Calculated properties

Compound & Space group & System & Functional & Remark & Result & experiment \\
\hline
FrTl$_2$NbSe$_2$S$_2$ & Fmm2, orthorhombic & - & r²SCAN & - & average electron effective mass 0.68 m_0 & - \\
Ga4AlAs5 & Imm2 & - & GFN1-xTB (tight binding) & - & lowest zone-center optical phonon frequency (negative if imaginary) 51.38 cm⁻¹ & - \\
Sc$_5$Nb$_2$O$_{12}$ & C2/m, monoclinic & ε$_{biax}$ = -0.5% in the (100) plane & PET-MAD-S 1.6 (machine-learned potential) & without LO-TO splitting & ω$_{max}$(Γ) 782 cm⁻¹ & - \\
HfTi$_2$Pt$_4$P$_4$ & I$\bar{4}$2m, tetragonal & - & PBEsol & - & E$_f$ -0.78 eV per atom & - \\
MgAuZn$_2$ & I4/mmm, tetragonal & - & r²SCAN & - & N(E) within ~0.2 eV of E$_F$ 0.193 states/eV per atom; Fermi-surface average of v$_F$ 11.13 10⁵ m/s; orientationally averaged unscreened plasma frequency 6.894 eV; ω$_p$ (basal plane) 7.472 eV; Drude plasma frequency for light polarized along c 5.564 eV; direction-averaged ρλ 13.41 10⁻¹⁶ Ω m² & - \\
Sr$_2$Mg$_3$O$_5$ & Immm, orthorhombic & - & HSE06 & - & E$_f$ -2.62 eV per atom & - \\
MgAgInSi & Cm, monoclinic & - & LDA & - & V/N 20.0 Å³/atom & - \\
Na$_2$MgZrSe$_4$ & P2/m, monoclinic & - & MACE-MPA-0 (machine-learned potential) & - & lowest zone-center optical phonon frequency (negative if imaginary) 63.53 cm⁻¹ & - \\
ordered Ta$_{0.5}$Nb$_{0.5}$Au & P4/mmm, tetragonal & - & r²SCAN & - & density 15.98 g/cm^3; average distance from each atom to its closest neighbor 2.886 Å; lattice parameter along the a axis 4.082 Å; c 4.164 Å; Au-site bond length averaged over the 12 nearest neighbours 2.906 Å & - \\
Rb$_2$TiBr$_6$ (rubidium hexabromotitanate(IV)) & I4/m, tetragonal & - & GW (G0W0@HSE06) & - & computed band gap E$_g$ 3.81 eV & - \\
SiC (silicon carbide) & Imm2, orthorhombic & ε$_{biax}$ = +0.8% in the (100) plane & GW (G0W0@r2SCAN) & - & computed band gap E$_g$ 1.25 eV & unstrained SiC (4H, P63mc): band gap = 3.25 eV (298 K) \\
Hg3Zn2Te5 & I-4m2 & - & r²SCAN & - & E$_f$ -0.33 eV per atom & - \\
PtNiTe$_4$ & P2/m, monoclinic & - & rVV10 & - & lowest zone-center optical phonon frequency (negative if imaginary) 67.27 cm⁻¹ & - \\
BaO$_3$ & Aea2, orthorhombic & 7.5 GPa & PBEsol & without LO-TO splitting & ω$_{max}$(Γ) 944 cm⁻¹ & - \\
BaSr$_2$S$_3$ & Immm, orthorhombic & - & r²SCAN & - & computed smallest direct gap 2.919 eV & - \\
ordered Sn$_{0.2}$Ge$_{0.8}$ & R3m, rhombohedral & 1.5 GPa & r²SCAN & - & lattice parameter along the a axis 4.115 Å; c 50.46 Å; density 5.509 g/cm^3; average distance from each atom to its closest neighbor 2.487 Å; min. Ge–1NN distance 2.436 Å; d$_{max}$ from Ge to its first coordination shell 2.632 Å & - \\